Relaxed structures from a DFT study of Sr on Al's site in Ga3AlAs4 (P-43m)

They can include metastable forms and reference structures, such as a clean host or a free molecule. Learned potentials proposed many of the starting structures, and made any amorphous part.

A periodic cell (Al5As24Ga18Sr, charge +2, net moment 1 μB), relaxed in HSE06:
48
Lattice="-5.6712 -5.6712 5.6712 -5.6712 5.6712 5.6712 -5.6712 0 -11.3425" pbc="T T T"
As -7.099 1.399 -7.107
As -9.974 -1.461 -7.032
Ga -8.386 -2.806 -5.73
Al -5.663 -0.001 -5.718
Ga -8.553 2.861 -5.726
As -7.025 -1.401 -4.262
As -9.885 1.375 -4.291
As -9.567 -3.997 -3.953
As -13.05 3.828 -3.921
Ga -2.9 -0.105 -2.976
Ga -8.477 -0.015 -2.865
Ga -5.669 2.808 -2.865
Ga -11.36 -2.777 -2.763
Ga -14.219 -0.096 -2.778
Ga -11.231 2.685 -2.757
As -7.074 1.406 -1.452
As -9.898 -1.375 -1.4
As -4.241 -1.431 -1.427
As -12.746 1.313 -1.395
As -9.91 4.224 -1.405
Al -5.652 0.022 -0.056
Ga -8.494 -2.832 -0.028
Ga -8.479 2.795 -0.013
Al -11.322 -0.022 0.061
Sr -0.522 0.429 0.332
As -9.941 -4.247 1.345
As -7.077 -1.376 1.343
As -12.748 -1.472 1.389
As -9.896 1.412 1.414
As -4.232 1.391 1.393
As -7.049 4.197 1.393
Ga -5.581 -2.771 2.692
Ga -8.479 -0.002 2.811
Ga -11.315 2.814 2.817
Ga -14.069 -0.108 2.902
Ga -2.918 -0.018 2.912
Ga -5.598 2.858 2.863
As -7.462 -3.879 3.777
As -9.978 -1.362 4.197
As -7.036 1.383 4.21
As -12.726 1.434 4.267
As -4.353 4.317 4.351
Ga -8.536 2.715 5.573
Ga -8.617 -2.734 5.657
Al -11.374 -0.007 5.669
Al -5.701 -0.006 5.702
As -7.1 -1.447 7.085
As -9.904 1.336 7.08

A periodic cell (Al5As24Ga18Sr, net moment 1 μB), relaxed in HSE06:
48
Lattice="-5.6712 -5.6712 5.6712 -5.6712 5.6712 5.6712 -5.6712 0 -11.3425" pbc="T T T"
As -7.124 1.343 -7.146
Ga -8.384 -2.752 -5.727
Al -5.651 0.026 -5.739
Ga -8.538 2.791 -5.745
Sr -11.189 -5.127 -5.429
As -7.015 -1.357 -4.258
As -9.94 1.397 -4.275
As -9.375 -3.777 -3.704
Ga -8.518 0.006 -2.864
Ga -2.917 -0.05 -2.935
Ga -5.676 2.822 -2.863
Ga -11.404 2.77 -2.848
Ga -11.399 -2.745 -2.719
As -7.098 1.417 -1.457
As -7.052 -4.244 -1.357
As -4.249 -1.441 -1.419
As -9.93 -1.34 -1.359
As -12.776 1.334 -1.41
As -9.957 4.192 -1.426
Al -5.668 0.016 -0.065
Ga -8.505 -2.813 0.004
Ga -8.51 2.802 -0.01
Al -11.36 0.025 0.071
As -9.96 -4.246 1.343
As -12.776 -1.468 1.38
As -7.084 -1.356 1.355
As -9.924 1.419 1.441
As -4.255 1.371 1.379
As -7.101 4.206 1.405
Ga -5.726 -2.832 2.748
Ga -2.881 -0.124 2.79
Ga -8.505 -0.015 2.839
Ga -11.333 2.833 2.849
Ga -5.655 2.789 2.815
Ga -14.073 -0.121 2.946
As -7.324 -4.131 3.991
As -9.993 -1.379 4.233
As -7.091 1.393 4.246
As -4.274 4.182 4.227
As -4.315 -1.47 4.265
Ga -8.589 -2.838 5.589
Al -11.357 -0.016 5.717
Al -5.685 -0.017 5.665
Ga -8.528 2.774 5.683
As -7.09 -1.47 7.03
As -9.934 1.361 7.109
As -7.143 4.134 7.105
Ga -8.53 -0.118 8.504

A periodic cell (Al5As24Ga18Sr, charge +1, net moment 2 μB), relaxed in HSE06:
48
Lattice="-5.6712 -5.6712 5.6712 -5.6712 5.6712 5.6712 -5.6712 0 -11.3425" pbc="T T T"
As -7.106 1.339 -7.103
Sr -11.264 -5.038 -5.745
Ga -8.379 -2.774 -5.711
Al -5.646 -0.009 -5.713
Ga -8.514 2.776 -5.701
As -9.933 1.39 -4.256
As -4.285 1.416 -4.293
As -7.026 -1.378 -4.234
As -9.476 -3.88 -3.782
Ga -2.942 -0.14 -2.937
Ga -11.378 2.798 -2.856
Ga -14.166 -0.111 -2.825
Ga -8.523 -0.009 -2.845
Ga -5.69 2.817 -2.844
Ga -11.404 -2.783 -2.714
As -7.069 -4.256 -1.364
As -4.261 -1.473 -1.388
As -9.935 -1.368 -1.357
As -12.761 1.356 -1.42
As -7.104 1.405 -1.442
As -9.942 4.185 -1.408
Al -5.675 0.006 -0.064
Ga -8.518 -2.834 0.004
Ga -8.51 2.791 0.004
Al -11.355 0.021 0.06
As -12.763 -1.464 1.39
As -7.105 -1.367 1.367
As -4.264 1.338 1.406
As -9.922 1.405 1.449
As -7.074 4.191 1.412
Ga -5.632 -2.779 2.714
Ga -2.833 -0.107 2.805
Ga -5.648 2.771 2.833
Ga -14.082 -0.135 2.945
Ga -8.511 -0.008 2.861
Ga -11.338 2.81 2.852
As -7.556 -3.888 3.8
As -4.223 4.148 4.216
As -4.275 -1.462 4.274
As -10.002 -1.379 4.251
As -7.088 1.389 4.261
Ga -8.641 -2.781 5.717
Al -11.366 0.005 5.726
Al -5.663 -0.01 5.662
Ga -8.482 2.798 5.71
As -7.054 -1.463 7.046
As -9.899 1.358 7.114
As -7.08 4.209 7.081

A periodic cell (Al5As24Ga18Sr, charge +1), relaxed in HSE06:
48
Lattice="-5.6712 -5.6712 5.6712 -5.6712 5.6712 5.6712 -5.6712 0 -11.3425" pbc="T T T"
As -9.952 -1.458 -7.059
As -7.116 1.336 -7.108
Sr -11.29 -4.972 -5.721
Ga -8.385 -2.788 -5.709
Al -5.654 -0.01 -5.715
Ga -8.522 2.784 -5.711
As -9.935 1.398 -4.261
As -4.292 1.421 -4.305
As -12.726 4.226 -4.285
As -7.033 -1.384 -4.237
As -9.473 -3.897 -3.783
Ga -2.946 -0.138 -2.945
Ga -8.522 -0.003 -2.853
Ga -11.388 2.801 -2.861
Ga -14.174 -0.121 -2.817
Ga -5.689 2.816 -2.843
Ga -11.4 -2.794 -2.72
As -7.062 -4.249 -1.358
As -4.254 -1.475 -1.388
As -9.929 -1.371 -1.371
As -12.755 1.347 -1.419
As -7.099 1.401 -1.438
As -9.948 4.183 -1.408
Al -5.666 0.004 -0.058
Ga -8.515 -2.828 0.003
Ga -8.508 2.793 0.001
Al -11.353 0.009 0.059
As -12.766 -1.467 1.394
As -7.097 -1.37 1.373
As -4.259 1.336 1.417
As -9.923 1.407 1.442
As -7.075 4.189 1.415
Ga -5.625 -2.788 2.719
Ga -2.827 -0.127 2.799
Ga -11.336 2.813 2.85
Ga -5.64 2.78 2.842
Ga -8.506 -0.003 2.857
Ga -14.078 -0.137 2.955
As -7.549 -3.9 3.794
As -9.99 -1.382 4.244
As -4.247 4.172 4.24
As -7.089 1.397 4.263
Ga -8.635 -2.793 5.711
Al -11.366 -0.005 5.721
Al -5.673 -0.008 5.669
Ga -8.477 2.803 5.721
As -7.061 -1.467 7.051
As -9.9 1.346 7.106

A periodic cell (Al5As24Ga18Sr, charge +2, net moment 3 μB), relaxed in HSE06 with forces of up to 0.11 eV/Å left:
48
Lattice="-5.6712 -5.6712 5.6712 -5.6712 5.6712 5.6712 -5.6712 0 -11.3425" pbc="T T T"
As -7.099 1.395 -7.133
Ga -8.562 2.871 -5.754
Ga -8.364 -2.785 -5.745
Al -5.652 0.012 -5.739
As -7.009 -1.382 -4.278
As -9.875 1.375 -4.306
As -9.511 -3.955 -3.942
Ga -2.908 -0.103 -2.978
Ga -8.468 -0.012 -2.872
Ga -5.663 2.805 -2.88
Ga -11.342 -2.757 -2.761
Ga -14.242 -0.1 -2.76
Ga -11.224 2.695 -2.786
As -7.073 1.413 -1.461
As -9.885 -1.368 -1.396
As -4.251 -1.428 -1.428
As -12.743 1.324 -1.419
As -9.903 4.229 -1.426
Al -5.663 0.024 -0.054
Ga -8.479 -2.839 -0.034
Al -11.318 -0.01 0.047
Ga -8.484 2.796 -0.023
Sr -0.517 0.469 0.503
As -9.933 -4.246 1.334
As -7.076 -1.383 1.346
As -12.741 -1.477 1.363
As -9.898 1.414 1.412
As -4.25 1.395 1.401
As -7.059 4.193 1.393
Ga -5.599 -2.787 2.702
Ga -8.48 -0.007 2.805
Ga -11.315 2.823 2.808
Ga -14.052 -0.112 2.884
Ga -2.946 -0.037 2.911
Ga -5.609 2.876 2.881
As -7.418 -3.948 3.827
As -9.966 -1.383 4.191
As -7.046 1.383 4.209
As -4.316 -1.47 4.316
As -12.712 1.422 4.257
As -4.398 4.353 4.39
Ga -8.57 2.694 5.567
Ga -8.605 -2.755 5.661
Al -11.369 -0.029 5.668
Al -5.707 -0.004 5.701
As -7.106 -1.437 7.094
As -9.924 1.319 7.088
As -7.415 3.792 7.414

A periodic cell (Al5As24Ga18Sr, charge +2, net moment 1 μB), relaxed in DD-RSH-CAM:
48
Lattice="-5.6712 -5.6712 5.6712 -5.6712 5.6712 5.6712 -5.6712 0 -11.3425" pbc="T T T"
As -7.099 1.399 -7.104
As -9.979 -1.462 -7.024
Ga -8.389 -2.813 -5.73
Al -5.665 -0.001 -5.718
Ga -8.558 2.866 -5.73
Al -11.374 -0.007 -5.637
As -7.023 -1.401 -4.264
As -9.885 1.372 -4.297
As -9.576 -4.01 -3.961
As -13.04 3.833 -3.922
Ga -2.894 -0.111 -2.974
Ga -8.477 -0.017 -2.867
Ga -5.667 2.806 -2.866
Ga -11.355 -2.781 -2.764
Ga -14.22 -0.102 -2.775
Ga -11.227 2.682 -2.757
As -7.057 -4.237 -1.404
As -9.902 -1.369 -1.397
As -4.241 -1.429 -1.422
As -12.743 1.307 -1.394
As -7.072 1.402 -1.449
As -9.914 4.226 -1.401
Al -5.649 0.025 -0.055
Ga -8.495 -2.828 -0.028
Ga -8.479 2.796 -0.013
Al -11.323 -0.022 0.064
Sr -0.545 0.445 0.329
As -9.941 -4.25 1.343
As -7.073 -1.373 1.342
As -12.746 -1.473 1.386
As -9.898 1.41 1.413
As -4.226 1.388 1.391
As -7.04 4.196 1.391
Ga -5.573 -2.774 2.692
Ga -8.476 -0.002 2.813
Ga -11.314 2.815 2.819
Ga -14.073 -0.112 2.899
Ga -2.916 -0.025 2.915
Ga -5.588 2.859 2.866
As -7.47 -3.87 3.766
As -9.986 -1.354 4.196
As -7.028 1.381 4.211
As -4.369 4.334 4.367
Ga -8.527 2.719 5.574
Ga -8.621 -2.73 5.652
Al -11.378 -0.002 5.669
As -7.097 -1.45 7.083
As -9.899 1.331 7.076

A periodic cell (Al5As24Ga18Sr, charge +1), relaxed in DD-RSH-CAM:
48
Lattice="-5.6712 -5.6712 5.6712 -5.6712 5.6712 5.6712 -5.6712 0 -11.3425" pbc="T T T"
As -7.101 1.332 -7.098
Ga -8.463 -2.681 -5.683
Al -5.621 0.029 -5.653
Ga -8.513 2.713 -5.657
As -7.057 -1.328 -4.226
As -10.014 1.419 -4.223
As -9.577 -3.745 -3.736
Ga -5.685 -2.815 -2.823
Ga -8.555 0.03 -2.826
Ga -2.83 0.043 -2.799
Ga -11.501 2.842 -2.842
Ga -5.729 2.836 -2.842
Ga -11.502 -2.702 -2.706
As -4.254 -1.423 -1.431
As -12.854 1.376 -1.37
As -7.125 1.426 -1.416
As -10.008 4.216 -1.414
As -7.071 -4.22 -1.347
As -9.959 -1.334 -1.335
Al -5.701 -0.032 -0.064
Ga -8.536 -2.806 0.034
Sr -16.126 0.032 0.036
Ga -8.556 2.827 -0.006
Al -11.403 0.043 0.061
As -4.252 1.342 1.317
As -9.936 -4.228 1.437
As -12.849 -1.401 1.401
As -7.111 -1.373 1.4
As -9.967 1.428 1.435
As -7.155 4.271 1.388
Ga -5.831 2.68 2.67
Ga -5.784 -2.841 2.838
Ga -2.845 -0.072 2.763
Ga -8.557 -0.012 2.836
Ga -14.157 -0.03 2.98
As -3.991 3.793 3.791
As -9.979 -1.42 4.24
As -4.302 -1.414 4.221
As -7.048 -4.304 4.289
As -7.149 1.392 4.264
Ga -8.523 -2.879 5.579
Al -5.666 0.022 5.625
Al -11.347 -0.029 5.694
Ga -8.522 2.856 5.7
As -7.09 -1.423 6.991
As -7.068 4.278 7.018
As -9.992 1.435 7.079
Ga -8.503 0.008 8.386

A periodic cell (Al5As24Ga18Sr, net moment 1 μB), relaxed in DD-RSH-CAM:
48
Lattice="-5.6712 -5.6712 5.6712 -5.6712 5.6712 5.6712 -5.6712 0 -11.3425" pbc="T T T"
As -7.126 1.34 -7.147
Ga -8.384 -2.758 -5.725
Al -5.652 0.027 -5.743
Ga -8.542 2.793 -5.748
Sr -11.195 -5.077 -5.432
As -7.01 -1.354 -4.262
As -9.942 1.393 -4.278
As -9.367 -3.774 -3.694
Ga -2.924 -0.064 -2.943
Ga -8.519 0.002 -2.866
Ga -11.405 2.769 -2.852
Ga -5.676 2.82 -2.865
Ga -11.396 -2.746 -2.717
As -7.096 1.412 -1.456
As -4.254 -1.441 -1.412
As -9.934 -1.335 -1.353
As -12.774 1.329 -1.41
As -9.963 4.191 -1.425
Al -5.667 0.019 -0.063
Ga -8.503 -2.812 0.001
Ga -8.512 2.799 -0.013
Al -11.361 0.027 0.074
As -9.961 -4.248 1.338
As -12.775 -1.469 1.374
As -7.079 -1.355 1.354
As -9.926 1.418 1.442
As -4.257 1.369 1.384
As -7.096 4.203 1.4
Ga -5.72 -2.834 2.747
Ga -2.878 -0.131 2.787
Ga -8.505 -0.018 2.84
Ga -5.654 2.791 2.822
Ga -14.075 -0.127 2.945
Ga -11.338 2.832 2.851
As -7.336 -4.132 3.977
As -9.996 -1.379 4.236
As -7.089 1.388 4.249
As -4.291 4.198 4.245
As -4.316 -1.472 4.269
As -12.72 1.419 4.319
Ga -8.59 -2.841 5.593
Al -11.354 -0.015 5.721
Al -5.685 -0.019 5.666
Ga -8.522 2.776 5.683
As -7.087 -1.473 7.027
As -9.927 1.358 7.108
As -7.124 4.149 7.087
Ga -8.531 -0.126 8.508

A periodic cell (Al5As24Ga18Sr, charge -1), relaxed in DD-RSH-CAM with forces of up to 0.10 eV/Å left:
48
Lattice="-5.6712 -5.6712 5.6712 -5.6712 5.6712 5.6712 -5.6712 0 -11.3425" pbc="T T T"
As -7.05 1.355 -7.138
Ga -8.434 -2.76 -5.65
Al -5.63 0.011 -5.721
Ga -8.458 2.755 -5.712
Sr -11.352 -5.548 -5.63
As -7.012 -1.345 -4.259
As -9.929 1.408 -4.26
As -9.657 -3.984 -3.986
Ga -2.892 0.014 -2.908
Ga -11.321 -2.761 -2.768
Ga -5.67 -2.823 -2.824
Ga -14.142 -0.059 -2.845
Ga -8.513 -0.001 -2.848
Ga -11.372 2.747 -2.772
As -7.055 -4.232 -1.354
As -4.234 -1.429 -1.423
As -9.939 -1.332 -1.35
As -7.088 1.429 -1.448
As -9.918 4.227 -1.428
As -12.774 1.355 -1.342
Al -5.66 0.016 -0.084
Ga -8.505 -2.794 -0.004
Ga -8.51 2.819 -0.005
Al -11.355 0.012 0.085
As -7.076 -1.331 1.346
As -4.236 1.359 1.34
As -9.955 -4.227 1.352
As -12.783 -1.433 1.419
As -9.928 1.429 1.444
As -7.101 4.224 1.42
Ga -11.348 -2.825 2.819
Ga -5.693 -2.762 2.761
Ga -2.881 -0.062 2.846
Ga -8.503 0 2.842
Ga -5.642 2.754 2.769
Ga -14.119 0.014 2.903
As -7.329 -4.009 3.991
As -4.109 4.042 4.095
As -9.997 -1.351 4.252
As -4.292 -1.422 4.289
As -7.085 1.408 4.252
Ga -8.571 -2.77 5.632
Al -11.382 0.003 5.72
Al -5.676 0.003 5.672
Ga -8.565 2.747 5.696
As -7.06 -1.425 7.053
As -9.967 1.353 7.131
As -7.264 4.012 7.262

A periodic cell (Al5As24Ga18Sr, charge +3), relaxed in DD-RSH-CAM with forces of up to 0.16 eV/Å left:
48
Lattice="-5.6712 -5.6712 5.6712 -5.6712 5.6712 5.6712 -5.6712 0 -11.3425" pbc="T T T"
As -7.078 1.393 -7.094
As -9.972 -1.469 -7.032
Ga -8.561 2.873 -5.757
Ga -8.383 -2.819 -5.741
Al -5.65 -0.018 -5.713
As -9.888 1.392 -4.307
As -7.028 -1.388 -4.242
As -9.509 -3.927 -3.891
As -13.074 3.841 -3.919
Ga -2.877 -0.121 -2.953
Ga -8.487 0.006 -2.872
Ga -5.672 2.806 -2.861
Ga -11.36 -2.76 -2.763
Ga -11.249 2.706 -2.784
As -7.068 -4.216 -1.412
As -9.892 -1.356 -1.397
As -4.252 -1.441 -1.429
As -12.756 1.301 -1.416
As -7.07 1.393 -1.43
As -9.917 4.21 -1.401
Ga -8.503 -2.819 -0.021
Al -5.644 0.004 -0.046
Ga -8.484 2.781 -0.011
Al -11.332 -0.023 0.06
Sr -0.454 0.424 0.368
As -9.941 -4.239 1.353
As -12.753 -1.478 1.38
As -7.096 -1.373 1.368
As -9.906 1.398 1.407
As -4.239 1.383 1.395
As -7.055 4.184 1.391
Ga -5.573 -2.806 2.709
Ga -8.479 0.011 2.835
Ga -11.318 2.808 2.806
Ga -14.104 -0.133 2.874
Ga -2.901 -0.01 2.901
Ga -5.584 2.869 2.866
As -7.464 -3.891 3.781
As -9.978 -1.364 4.192
As -7.033 1.404 4.217
As -4.365 4.353 4.353
Ga -8.609 -2.751 5.65
Al -11.402 -0.036 5.647
Ga -8.542 2.725 5.589
Al -5.69 0.016 5.685
As -7.072 -1.446 7.048
As -9.931 1.303 7.06
Ga -8.545 -0.113 8.54

A periodic cell (Al5As24Ga18Sr, charge +1, net moment 2 μB), relaxed in DD-RSH-CAM:
48
Lattice="-5.6712 -5.6712 5.6712 -5.6712 5.6712 5.6712 -5.6712 0 -11.3425" pbc="T T T"
As -7.122 1.335 -7.106
Ga -8.369 -2.787 -5.705
Al -5.655 -0.006 -5.719
Ga -8.532 2.788 -5.712
As -9.936 1.387 -4.262
As -4.285 1.408 -4.304
As -12.717 4.245 -4.294
As -7.02 -1.377 -4.234
As -9.438 -3.881 -3.756
Ga -2.944 -0.162 -2.944
Ga -11.386 2.804 -2.872
Ga -5.687 2.814 -2.853
Ga -14.18 -0.14 -2.806
Ga -8.523 -0.012 -2.85
Ga -11.389 -2.797 -2.712
As -4.262 -1.473 -1.375
As -9.932 -1.367 -1.357
As -12.755 1.345 -1.428
As -7.099 1.403 -1.446
As -9.954 4.183 -1.407
Al -5.672 0.018 -0.061
Ga -8.511 -2.835 -0.001
Ga -8.508 2.79 0
Al -11.351 0.023 0.057
As -12.757 -1.466 1.377
As -7.097 -1.36 1.358
As -4.265 1.336 1.421
As -9.92 1.404 1.444
As -7.063 4.187 1.407
Ga -5.634 -2.79 2.701
Ga -2.835 -0.135 2.802
Ga -14.074 -0.156 2.95
Ga -8.507 -0.012 2.858
Ga -11.333 2.81 2.855
Ga -5.639 2.783 2.853
As -7.581 -3.887 3.76
As -10.002 -1.379 4.246
As -4.291 -1.477 4.291
As -12.732 1.408 4.31
As -7.086 1.386 4.266
As -4.283 4.197 4.277
Sr -5.628 -4.925 5.623
Ga -8.643 -2.795 5.703
Al -11.357 0.003 5.727
Al -5.673 -0.012 5.67
Ga -8.467 2.806 5.718
As -7.054 -1.479 7.046
As -9.887 1.344 7.111

A periodic cell (Al5As24Ga18Sr, charge +2, net moment 3 μB), relaxed in DD-RSH-CAM with forces of up to 0.12 eV/Å left:
48
Lattice="-5.6712 -5.6712 5.6712 -5.6712 5.6712 5.6712 -5.6712 0 -11.3425" pbc="T T T"
As -7.099 1.393 -7.138
Ga -8.566 2.873 -5.762
Ga -8.363 -2.786 -5.748
Al -5.654 0.014 -5.742
As -7.006 -1.379 -4.282
As -9.874 1.373 -4.314
As -9.512 -3.956 -3.945
Ga -2.906 -0.106 -2.977
Ga -8.468 -0.013 -2.875
Ga -5.663 2.804 -2.881
Ga -11.339 -2.755 -2.76
Ga -14.244 -0.107 -2.756
Ga -11.221 2.694 -2.789
As -7.071 1.41 -1.458
As -9.885 -1.363 -1.391
As -4.252 -1.424 -1.423
As -12.74 1.319 -1.42
As -9.908 4.233 -1.424
Al -5.661 0.027 -0.052
Ga -8.479 -2.84 -0.033
Al -11.318 -0.01 0.049
Ga -8.484 2.797 -0.024
Sr -0.525 0.476 0.51
As -9.935 -4.25 1.331
As -7.071 -1.381 1.344
As -12.74 -1.477 1.356
As -9.899 1.413 1.411
As -4.246 1.394 1.401
As -7.053 4.192 1.393
Ga -5.595 -2.789 2.701
Ga -8.477 -0.008 2.805
Ga -11.315 2.825 2.809
Ga -14.053 -0.115 2.881
Ga -2.95 -0.043 2.914
Ga -5.601 2.879 2.885
As -7.416 -3.949 3.827
As -9.972 -1.377 4.19
As -7.039 1.382 4.21
As -4.324 -1.472 4.325
As -12.711 1.42 4.257
As -4.415 4.37 4.407
Ga -8.568 2.693 5.564
Ga -8.606 -2.754 5.657
Al -11.37 -0.03 5.668
Al -5.71 -0.005 5.704
As -7.105 -1.439 7.093
As -9.922 1.312 7.086
As -7.414 3.791 7.413

A periodic cell (Al5As24Ga18Sr, charge +2, atomic moments summing to 0.5 μB), relaxed in HSE06:
48
Lattice="-5.6712 -5.6712 5.6712 -5.6712 5.6712 5.6712 -5.6712 0 -11.3425" pbc="T T T"
As -7.1 1.398 -7.106
As -9.975 -1.462 -7.031
Ga -8.384 -2.805 -5.729
Al -5.662 -0.001 -5.719
Ga -8.552 2.862 -5.724
Al -11.372 -0.006 -5.64
As -7.025 -1.4 -4.262
As -9.887 1.377 -4.291
As -9.566 -3.996 -3.953
As -13.054 3.829 -3.922
Ga -2.902 -0.105 -2.979
Ga -8.478 -0.016 -2.867
Ga -5.67 2.81 -2.865
Ga -11.359 -2.778 -2.762
Ga -14.216 -0.096 -2.779
Ga -11.233 2.688 -2.758
As -7.074 1.405 -1.454
As -9.898 -1.375 -1.399
As -4.241 -1.431 -1.427
As -12.744 1.314 -1.395
As -9.909 4.224 -1.405
Al -5.652 0.023 -0.057
Ga -8.494 -2.832 -0.027
Ga -8.479 2.793 -0.014
Al -11.321 -0.02 0.061
Sr -0.515 0.422 0.328
As -9.943 -4.246 1.345
As -7.077 -1.375 1.343
As -12.748 -1.469 1.389
As -9.896 1.412 1.416
As -4.233 1.392 1.393
As -7.049 4.197 1.392
Ga -5.584 -2.77 2.693
Ga -8.478 -0.002 2.811
Ga -11.315 2.815 2.818
Ga -14.069 -0.107 2.903
Ga -2.921 -0.018 2.913
Ga -5.6 2.856 2.863
As -7.462 -3.882 3.778
As -9.978 -1.362 4.198
As -7.037 1.383 4.212
As -12.725 1.433 4.269
As -4.348 4.313 4.347
Ga -8.539 2.713 5.574
Ga -8.617 -2.734 5.657
Al -11.374 -0.007 5.669
As -7.098 -1.447 7.084
As -9.906 1.336 7.082

A periodic cell (Al5As24Ga18Sr, charge +1), relaxed in HSE06:
48
Lattice="-5.6712 -5.6712 5.6712 -5.6712 5.6712 5.6712 -5.6712 0 -11.3425" pbc="T T T"
As -7.101 1.34 -7.103
Ga -8.462 -2.684 -5.683
Al -5.626 0.027 -5.655
Ga -8.509 2.717 -5.658
As -7.06 -1.334 -4.223
As -10.006 1.418 -4.226
As -9.58 -3.75 -3.743
Ga -5.682 -2.816 -2.822
Ga -8.552 0.031 -2.826
Ga -2.834 0.042 -2.806
Ga -11.489 2.84 -2.842
Ga -5.723 2.834 -2.839
Ga -11.492 -2.703 -2.708
As -7.075 -4.217 -1.352
As -4.252 -1.423 -1.433
As -12.848 1.382 -1.374
As -7.127 1.429 -1.419
As -9.999 4.217 -1.414
As -9.953 -1.336 -1.338
Al -5.7 -0.03 -0.063
Ga -8.536 -2.806 0.035
Sr -16.161 0.033 0.035
Ga -8.554 2.826 -0.004
Al -11.401 0.041 0.06
As -4.249 1.344 1.322
As -9.937 -4.228 1.434
As -12.844 -1.405 1.407
As -7.114 -1.374 1.4
As -9.964 1.429 1.437
As -7.154 4.264 1.393
Ga -5.82 2.686 2.676
Ga -5.779 -2.838 2.83
Ga -2.848 -0.072 2.769
Ga -8.556 -0.011 2.835
Ga -14.156 -0.027 2.976
As -3.99 3.802 3.801
As -9.976 -1.419 4.238
As -4.301 -1.417 4.225
As -7.063 -4.287 4.269
As -7.149 1.396 4.257
Ga -8.527 -2.877 5.58
Al -5.671 0.021 5.627
Al -11.351 -0.03 5.694
Ga -8.527 2.85 5.697
As -7.093 -1.428 7
As -7.084 4.26 7.034
As -9.988 1.431 7.081
Ga -8.5 0.008 8.392

A periodic cell (Al5As24Ga18Sr, atomic moments summing to 0.6 μB), relaxed in HSE06:
48
Lattice="-5.6712 -5.6712 5.6712 -5.6712 5.6712 5.6712 -5.6712 0 -11.3425" pbc="T T T"
As -7.122 1.343 -7.145
Ga -8.384 -2.753 -5.726
Al -5.651 0.026 -5.738
Ga -8.537 2.79 -5.745
Sr -11.19 -5.134 -5.432
As -7.016 -1.357 -4.258
As -9.94 1.397 -4.275
As -9.377 -3.78 -3.706
Ga -8.518 0.006 -2.864
Ga -2.917 -0.049 -2.935
Ga -5.676 2.823 -2.863
Ga -11.403 2.772 -2.849
Ga -11.397 -2.744 -2.719
As -7.098 1.417 -1.457
As -7.051 -4.244 -1.357
As -4.25 -1.44 -1.419
As -9.93 -1.34 -1.359
As -12.775 1.335 -1.41
As -9.957 4.193 -1.425
Al -5.669 0.017 -0.065
Ga -8.505 -2.812 0.004
Ga -8.511 2.802 -0.011
Al -11.36 0.025 0.07
As -9.959 -4.245 1.344
As -12.776 -1.467 1.379
As -7.084 -1.356 1.355
As -9.924 1.418 1.441
As -4.256 1.371 1.379
As -7.103 4.208 1.404
Ga -5.727 -2.831 2.749
Ga -2.881 -0.123 2.792
Ga -8.505 -0.016 2.84
Ga -11.332 2.834 2.849
Ga -5.657 2.79 2.813
Ga -14.071 -0.121 2.948
As -7.325 -4.13 3.991
As -9.993 -1.379 4.234
As -7.091 1.394 4.246
As -4.271 4.179 4.224
As -4.314 -1.469 4.266
Ga -8.589 -2.838 5.59
Al -11.358 -0.016 5.717
Al -5.685 -0.017 5.665
Ga -8.53 2.772 5.681
As -7.089 -1.47 7.029
As -9.935 1.361 7.109
As -7.146 4.132 7.106
Ga -8.528 -0.118 8.503

A periodic cell (Al5As24Ga18Sr, charge -1), relaxed in HSE06:
48
Lattice="-5.6712 -5.6712 5.6712 -5.6712 5.6712 5.6712 -5.6712 0 -11.3425" pbc="T T T"
As -7.053 1.359 -7.136
Al -5.633 0.011 -5.719
Ga -8.459 2.757 -5.71
Sr -11.352 -5.556 -5.632
Ga -8.435 -2.761 -5.647
As -7.016 -1.348 -4.254
As -9.928 1.408 -4.257
As -9.66 -3.988 -3.99
Ga -2.892 0.017 -2.907
Ga -11.319 -2.767 -2.77
Ga -5.668 -2.824 -2.824
Ga -14.142 -0.06 -2.846
Ga -8.512 0.001 -2.847
Ga -11.373 2.752 -2.774
As -7.057 -4.23 -1.356
As -4.234 -1.429 -1.424
As -9.937 -1.338 -1.356
As -7.089 1.431 -1.448
As -9.916 4.228 -1.428
As -12.775 1.361 -1.346
Al -5.661 0.016 -0.079
Ga -8.505 -2.794 -0.003
Ga -8.51 2.821 -0.005
Al -11.355 0.012 0.079
As -4.235 1.364 1.345
As -9.953 -4.225 1.354
As -12.781 -1.432 1.42
As -7.079 -1.336 1.352
As -9.927 1.431 1.443
As -7.103 4.225 1.42
Ga -11.349 -2.826 2.819
Ga -5.696 -2.768 2.763
Ga -2.88 -0.062 2.846
Ga -8.504 0.002 2.841
Ga -5.642 2.759 2.771
Ga -14.12 0.018 2.901
As -7.328 -4.012 3.995
As -4.105 4.04 4.093
As -9.994 -1.355 4.248
As -7.086 1.409 4.249
As -4.289 -1.425 4.284
Ga -8.571 -2.77 5.63
Al -11.38 0.004 5.717
Al -5.676 0 5.672
Ga -8.563 2.749 5.696
As -7.061 -1.427 7.056
As -9.964 1.356 7.13
As -7.266 4.013 7.264
